crystal & space group & system & method & remark & result \\
\hline
PbTe & Fm-3m & anion-centered coherent twin boundary (CTB) on (111) & r2SCAN meta-GGA & not checked against measurements & planar fault energy 68.5 mJ/m² \\
4H-SiC & P63mc & interstitial C, 4H polytype, charge -1, spin 1/2, about Cs symmetry, nucleus: C with 4 Si at 1.85 to 1.89 Å, 2.8 Å from the atom with the most spin, mean of 2 alike & PBEsol on HSE06 geometries & - & isotropic ¹³C hyperfine coupling constant 15.7 MHz; axial component b of the carbon-13 hyperfine tensor (A∥ = a + 2b) 1.94 MHz; Voronoi atomic spin population ρ 0.020 electrons \\
c-Si & - & defect pair of a substitutional As dopant and a C interstitial, total spin moment of 1 μB in the 0 charge state and 0 μB in the -1 charge state & HSE06 hybrid DFT & it has rearranged away from the named sites; such barriers missed their lab check, and real ones can be far lower & electron capture barrier E_b (classical, CCD, initial charge state q = 0) 0.14 eV; nonradiative electron capture barrier in the Marcus approximation, charge state 0 before capture 0.13 eV; E_b (Marcus), hole capture, q = -1 1.38 eV \\
thermal atomic layer deposition of Mo on Mo(110) from MoI₄ and Si₂H₆, with MoI₄ dosed first & - & doses: 10 Pa for 2 s then 100 Pa for 10 s, with 5 s purges & a mean-field microkinetic model on r²SCAN+rVV10//rev-vdW-DF2 (worse than guessing on published processes) & this model missed its lab check; self-limited growth, with solid MoSi2 favoured & net Mo gain per ALD cycle at a substrate temperature of 100 °C 1.3 atoms/nm²; net Mo gain per ALD cycle at a substrate temperature of 200 °C 1.7 atoms/nm² \\
CaF₂ & Fm-3m & La-on-Ca substitution, charge +1, atom: F with 1 La at 2.39 Å and 3 Ca at 2.40 Å, 2.4 Å from the defect & PBEsol ΔSCF on r²SCAN geometries & such values missed their lab check, which had only other elements & F 1s core-level shift (CLS) referenced to the ideal bulk crystal 0.95 eV \\
gaseous Ge(Me-amd) & - & name: (N,N'-dimethylacetamidinato)germanium & ωB97M-V//ωB97X-D3(BJ) & not checked against measurements; the ion is at best metastable & adiabatic EA with rearrangement of the anion -0.02 eV \\
AlN in the flat-layer P6_3/mmc-type hexagonal structure (planarity imposed), 8.33% of cation sites occupied by Er & - & 0 GPa, Al₄₄Er₄N₄₈ quasirandom supercell, single configuration & DFT (PBEsol) & not checked against measurements & a lattice parameter 3.357 Å; unit-cell edge c 4.232 Å \\
decomposition SiH₃F* → SiH₃* + F* over MnP-structured RhSi (011), Si termination, axes b < a < c & - & - & r²SCAN+rVV10//rev-vdW-DF2 & not checked against measurements & reaction energy E_rxn, non-interacting separate adsorbates -0.96 eV \\
amorphous SiO2 with 4.1 OH per nm² & - & reaction O-H* + Hf(OtBu)4 → O-Hf(OtBu)3* + tBuOH (Hf(OtBu)4 = tetrakis(tert-butoxo)hafnium) at a full inhibitor layer of (dimethylamino)trimethylsilane (bound by SiMe3(NMe2) + H* → SiC3H9* + C2H7N; 2.8 per nm²), 1.45 nm² cell & r²SCAN+rVV10 & not checked against measurements; from a constrained structure, not a true saddle; one patch of a glass that a learned potential made; the slab has a lower form & apparent activation energy relative to the separated reactants 1.28 eV; reaction barrier from the adsorbed state 2.09 eV \\
clean (110) surface of NiAl & - & surface Ni atom (bonded to 8 Al and 6 Ni; 2.1 Å below the surface's top heavy atom; one of 8 alike) & PBEsol ΔSCF on r²SCAN+rVV10 geometries & its lab check passed, but had no case like this & BE(Ni 2p3/2) relative to the Fermi edge with single-line experimental calibration 852.82 eV; nickel 2p3/2 core-electron binding energy shift (ΔCEBE) from the same level in the substrate -0.05 eV \\
an SnS-type monolayer of GeSe & - & at +4% biaxial strain, uniform polarization reversal at fixed lattice & HSE06 on r²SCAN+rVV10 geometries & not checked against measurements; not at this method's own saddle & activation barrier for polarization switching 451.40 meV per 4-atom cell \\
amorphous In-Ga-Zn oxide (In:Ga:Zn = 10:1:1) & - & O atom (bonded to 4 In; 3.24 Å from the defect) at an O vacancy holding one H (charge -1; as H on metal; the missing O was bonded to 4 In; nearest metals In at 2.2 Å, In at 2.2 Å, In at 2.2 Å, In at 2.3 Å and In at 3.6 Å) & LAK on r²SCAN geometries & such values missed their lab check; a learned potential made the glass; it may ionize in a larger cell; metals trap two of the electrons, and in HSE06 such forms are almost never as stable as charge +1 & oxygen-17 quadrupolar coupling C_Q -0.75 MHz \\